formula; symmetry; system; method; remark; result
Rh; Fm-3m; free-standing 0.76 nm thick (100) film, 4 atomic layers, with 6.9 O atoms/nm² adsorbed in an ordered layer on the top face; PBEsol on rescaled r²SCAN geometries; not checked against measurements; adsorption energy per O atom (against ½ O2, negative if bound, without zero-point energy) -2.20 eV
gaseous MgCpH; -; name: (cyclopentadienyl)hydridomagnesium; binary-encounter-Bethe (BEB) theory on Hartree-Fock orbitals with an ωB97M-V threshold; not checked against measurements; "peak total electron-impact ionization cross section 13.7 Å²; electron energy at the peak of the ionization cross section 67 eV"
single F-for-O substitution in amorphous-phase Ga2O3; -; at an O site with original Ga–O bond lengths of 1.82, 1.87 and 2.16 Å; r2SCAN; "a learned potential made the glass; not checked against measurements; one site in one model"; transition level below conduction band (+1/-1) -0.22 eV
reaction Ir(CH2CHCHCH2)(Cp)* + H* → Ir(CH2CHCHCH2)* + CpH* on Ir(211); -; -; RPBE//rev-vdW-DF2; this method puts whole depositions too far uphill; reaction energy (each species adsorbed separately) -2.01 eV
clean bixbyite Sc2O3(111); -; top Sc atom (originally bonded to 5 O) carrying 1 HCOO (the surface has 1 H on its O atoms), 1.67 nm² supercell; r²SCAN+rVV10; a state may be metastable; "Bader charge of the Sc atom 2.11 e; total Bader charge of the ligands -0.81 e; outward displacement of the Sc atom 0.11 Å; length of the Sc atom's shortest bond to the surface 2.01 Å; number of the Sc atom's remaining bonds to the surface 5"
hexagonal gallium nitride; -; substitutional Li impurity at the Ga site (LiGa), charge state -1, total spin 1/2, approximate point group C3v; r²SCAN on HSE06 geometries; -; "net spin on all the Ga atoms -0.03 electrons; net spin on all the Li atoms 0.01 electrons; net spin on all the N atoms 1.01 electrons"
hydrogenated amorphous silicon nitride (SiN:H) with 20% H (modelled as Si44N62H26); -; one CO molecule, at one cell's lowest site, centred 2.99 Å from the nearest atom of the undisturbed glass, closest contact C to H 2.55 Å; r²SCAN+rVV10; "not checked against measurements; the glass is a bond-switching model; for the intact gas, which may also react with the glass"; "solution energy (from the free gas, negative if bound) -0.45 eV; zero-point correction to the solution energy 0.03 eV"
pair of neutral Si and Hg atoms in vacuum; -; lowest unrestricted SCF solution located; scalar-relativistic r²SCAN; -; "expectation value of S² (1.2 Å apart) 2.01; expectation value of S² (1.3 Å apart) 2.01; expectation value of S² (1.4 Å apart) 2.02; expectation value of S² (1.5 Å apart) 2.02; expectation value of S² (1.6 Å apart) 2.02; expectation value of S² (1.8 Å apart) 2.02"
the reaction Mo(CO)3* → Mo(CO)2* + CO* on Mo/N-terminated β-Mo2N(001); -; -; harmonic transition-state theory on rev-vdW-DF2; "this method missed its lab check on barriers; the surface itself rearranges; the saddle has no imaginary mode on a rigid slab"; log10 of the backward rate constant in s⁻¹ (300 °C, per site at unit coverages) 3.9
h-BN-like bulk Al0.67Sc0.33N (layers kept flat) with 4.17% cation-site Be and 4.17% anion-site O substitution; -; fully relaxed Al30Sc16Be2N46O2 supercell, one special quasi-random structure; r2SCAN; not checked against measurements; "lattice constant a 3.427 Å; lattice constant c 4.289 Å"
amorphous In-Ga-Zn oxide (In:Ga:Zn = 1:3:2); -; "Zn atom (neighbours O at 1.90, 1.94, 2.00 and 2.03 Å; nearest metal Ga at 2.87 Å; 4.66 Å from the defect) at an O vacancy (charge +1; the missing O was bonded to 3 Ga; nearest metals Ga at 1.7 Å, Ga at 1.8 Å, Ga at 1.9 Å, Zn at 3.5 Å and Zn at 3.5 Å)"; LAK on r²SCAN geometries; "not checked against measurements; a learned potential made the glass; the isotropic part lacks core polarization; this form is never the stable one in HSE06"; "isotropic ⁶⁷Zn hyperfine coupling 16.6 MHz; principal ⁶⁷Zn hyperfine value (smallest in size) 15.5 MHz; principal ⁶⁷Zn hyperfine value (middle in size) 16.0 MHz; principal ⁶⁷Zn hyperfine value (largest in size) 18.2 MHz"
shorted metal-ferroelectric-metal structure of Pca2_1 Hf0.5Zr0.5O2(001) with Ti-terminated TiN(111) as top and bottom electrodes; -; 8 cation planes thick, ordered alloy, rock-salt TiN strained to fit the film, abrupt single-domain model, polarization counted from cubic fluorite, with 1/2 O removed for each outermost cation at its top interface; TASK on r²SCAN+rVV10 geometries; not checked against measurements; difference between the polarities in the two interfaces' mean electron barrier (polarized up minus down) -0.02 eV